Computed values

Within r2SCAN meta-GGA, the point defect C_{i} in cobalt metal (Fm-3m) (supercell size: 108 sites) is found to have a magnetic moment on the C atom of 0.15 Bohr magnetons.